Computed values

formula  space group  functional  branch-point energy relative to the valence band maximum [eV]
orthorhombic barium orthosilicate  Pnma  an estimate of the branch point (r2SCAN)  2.82
SrCa₂O₃  P3̄m1  an estimate of the branch point (r2SCAN)  2.67
β-Ga2O3  C2/m  an estimate of the branch point (r2SCAN)  3.12
orthorhombic zinc tin nitride  Pna2₁  an estimate of the branch point (r2SCAN)  1.32
chalcopyrite cadmium silicon arsenide  -  an estimate of the branch point (r2SCAN)  0.24
SrS3  Pmma  an estimate of the branch point (r2SCAN)  -0.31
ordered Mg₀.₂Zn₀.₈Se  I4̄  an estimate of the branch point (r2SCAN)  1.45
CdBeS₂  I4̄2d  an estimate of the branch point (r2SCAN)  1.63
MgIn2GeN4  I-42m  an estimate of the branch point (r2SCAN)  1.70
chalcopyrite magnesium germanium arsenide  -  an estimate of the branch point (r2SCAN+rVV10)  0.35
ordered Mg₀.₂₅Zn₀.₇₅Se  I4̄2m  an estimate of the branch point (r2SCAN)  1.51
chalcopyrite ZnGeAs2  I-42d  an estimate of the branch point (r2SCAN)  -0.04
zinc-blende indium phosphide  F4̄3m  an estimate of the branch point (r2SCAN+rVV10)  0.54
Ca₃Al₂As₄  C2/c  an estimate of the branch point (r2SCAN)  0.30
ordered Sn₀.₁₂₅Ge₀.₈₇₅Te  R3m  an estimate of the branch point (r2SCAN+rVV10)  -0.49
Mg₃Se₂S  Cmc2₁  an estimate of the branch point (r2SCAN)  2.24
CaBe₂As₂  P3̄m1  an estimate of the branch point (r2SCAN)  -0.02
ordered Mg₀.₅Hg₀.₅Se  Pmn2₁  an estimate of the branch point (r2SCAN)  1.09
Ca₄As₂S  I4̄2d  an estimate of the branch point (r2SCAN+rVV10)  0.56
AlGeTe₃  R3̄  an estimate of the branch point (r2SCAN+rVV10)  0.54
Ba₃Sn₂P₄  P2₁/c  an estimate of the branch point (r2SCAN+rVV10)  0.47
ordered CdTe₀.₇₅Se₀.₂₅  Pmm2  an estimate of the branch point (r2SCAN+rVV10)  0.91
InGeSe  R3̄m  an estimate of the branch point (r2SCAN+rVV10)  -0.07
AlGeSe  R3̄m  an estimate of the branch point (r2SCAN+rVV10)  -0.32